Simulation summary

1. SiO₂ (P1), (001) plane strained biaxially by -1.2%: non-SCC DFTB (tight binding) energy difference ΔE with respect to the unstrained lattice 0.804 meV per atom, average in-plane stress (tensile positive) -0.638 GPa
2. AgCu₂Sn (Pm), uniaxial strain ε = +1.2% along [001]: PET-OMAD-S (machine-learned potential) energy difference ΔE with respect to the unstrained lattice 0.412 meV per atom, uniaxial normal stress (compression negative) 0.670 GPa